According to r2SCAN, Ta5Rh in Cmmm, No. 65 has a density of states within about 0.2 eV of the Fermi level of 0.675 states/eV per atom. At the optPBE-vdW level, BaNiGe (001) in Cmce, No. 64 (7.7 Å thick) shows a density of states within about 0.2 eV of the Fermi level of 0.846 states/eV per atom. At the LDA level, the (001) surface of IrNiSi in P4/nmm (11.9 Å film) shows a density of states within about 0.2 eV of the Fermi level of 0.830 states/eV per atom. At the r2SCAN+rVV10 level, Mg3PdAl3Ge2 in P-62m, No. 189 shows a density of states within about 0.2 eV of the Fermi level of 0.180 states/eV per atom. According to vdW-DF3-opt1, D024 TiPt3 (0001) in P63/mmc, No. 194 (6.7 Å thick) has a density of states within about 0.2 eV of the Fermi level of 0.698 states/eV per atom. At the PBEsol level, the (101) surface of Fe4Pt5Ni in P4/mmm (10.6 Å film) shows a density of states within about 0.2 eV of the Fermi level of 0.954 states/eV per atom, a spin polarisation near the Fermi level of -45.67 % and a largest spin moment on one atom of 3.078 μB. According to rev-vdW-DF2, Ta4AlGe (100) in I422, No. 97 (12.5 Å thick) has a density of states within about 0.2 eV of the Fermi level of 0.728 states/eV per atom. At the HSE06 level, WRh5 in Amm2, No. 38 shows a density of states within about 0.2 eV of the Fermi level of 0.738 states/eV per atom.